Calculated properties

According to HSE06, TaMo2 (Cmmm) has a D(E) averaged from about 0.2 eV below to about 0.2 eV above E$_{F}$ of 0.410 states/eV per atom.
According to PET-OMAD-S (machine-learned potential), In4P2AsSb (P3m1) (-2% biaxial strain in the (0001) plane) has an E(ε) − E(0) of 7.472 meV per atom and a mean biaxial stress (tension positive) of -2.191 GPa.
According to PBEsol, ZnBi$_{2}$SnO$_{6}$ (No. 146) has an average electron effective mass of 1.04 m0.
According to PBEsol, ordered Hg$_{0.5}$Zn$_{0.5}$Se$_{0.5}$Te$_{0.5}$ (No. 156) has a formation energy of -0.3 eV/atom.
At the BEEF-vdW level, Cu3Au-type TiIr$_{3}$ shows a lowest ω$_{opt}$(Γ) (< 0 if imaginary) of 125.4 cm⁻¹.
According to PBEsol, CaMgSn2O6 (Imm2) has an orientationally averaged electronic relative permittivity ε$_{r}$,∞ of 4.329 and a n$_{avg}$ (long-wavelength limit, mean over directions) of 2.080.
According to HSE06, MgYZn$_{2}$Pb (No. 119) has a D(E) averaged from about 0.2 eV below to about 0.2 eV above E$_{F}$ of 0.190 states/eV per atom.
At the r2SCAN-L level, Mn2NiMoO6 (R3) (remark: doubtful) shows a D(E) averaged from about 0.2 eV below to about 0.2 eV above E$_{F}$ of 0.578 states/eV per atom, a spin polarization near the Fermi level of 2.73 % and a largest atomic spin magnetic moment of 3.540 μ_B.
According to HSE06, Ta$_{4}$Cu (No. 69) (remark: without LO-TO splitting) has a top zone-centre optical mode of 203 cm⁻¹.
At the HSE06 level, GaTaO4 (Cmmm) (+3% uniaxial strain along [010]) shows a volume per atom of 11 A^3/atom.
According to DSH, NaLiSeO$_{4}$ (No. 216) has a computed E$_{g}$ of 8.6 eV.
According to PET-OMat-S (machine-learned potential), In$_{2}$AlGaNSb$_{3}$ (No. 25) has a highest Gamma-point phonon wavenumber of the calculated cell of 456.2 cm⁻¹.
At the optPBE-vdW level, Cd$_{3}$Se$_{2}$Te (No. 156) shows a lowest ω$_{opt}$(Γ) (< 0 if imaginary) of 27.97 cm⁻¹.
According to LDA, ordered Sc$_{0.4}$In$_{0.4}$Al$_{0.2}$N (No. 160) (remark: doubtful: it includes the strain energy of another functional's geometry) has a formation energy of -1.2 eV/atom.
At the r2SCAN level, MgLu$_{2}$HfO$_{6}$ (No. 146) (remark: doubtful) shows a hole conductivity effective mass (directional harmonic mean) of 1.383 m0.
According to PBEsol, CoCuIn3 (P3m1) has a room-temperature resistivity of 11 μΩ-cm.